{"compound": "rhombohedral LiFe2IO6", "space_group": "R3", "method": "PBEsol+SOC", "maximum local spin moment [μB]": 3.626, "maximum absolute site-resolved orbital moment m_orb [μB]": 0.026}
{"compound": "rhombohedral LuCuO2", "space_group": "R-3m", "method": "r2SCAN+D3(BJ)-ATM", "formation energy from the elements [eV/atom]": -2.6}